Calculated properties

r2SCAN predicts that Ti3Fe20B6 in Fm-3m has a J$_{s}$ of 1.64 T and a spin polarization at E$_{F}$ of -41 %.
r²SCAN+U predicts that cesium barium plutonium oxide (Cs$_{3}$Ba$_{2}$PuO$_{6}$) in C2/m has a J$_{s}$ of 0.13 T.
r2SCAN gives intermetallic MnNi$_{2}$ in Cmcm a J$_{s}$ of 1.67 T and a spin polarization at E$_{F}$ of -40 %.
r2SCAN gives europium cadmium zinc germanide (Eu$_{2}$CdZnGe$_{2}$) in P3m1 a J$_{s}$ of 1.15 T and a spin polarization at E$_{F}$ of 96 %.
r2SCAN gives yttrium oxide (YO$_{2}$) in P$\bar{1}$ a J$_{s}$ of 0.096 T.
r²SCAN+rVV10 predicts that potassium phosphide (K$_{3}$P$_{2}$) in C2/c has a J$_{s}$ of 0.079 T and a spin polarization at E$_{F}$ of -94 %.
r2SCAN predicts that WNi4Ir in F-43m has a J$_{s}$ of 0.29 T and a spin polarization at E$_{F}$ of -1 %.
r²SCAN+rVV10 predicts that intermetallic Ba$_{8}$PdGa$_{2}$ in C2/m has a J$_{s}$ of 0.011 T and a spin polarization at E$_{F}$ of -9 %.